Within GGA-PBEsol, tetragonal Ga2MgN4Si(100) [I-42m] (slab thickness = 11.4 Å) is found to have an electron affinity χ of 5.78 eV.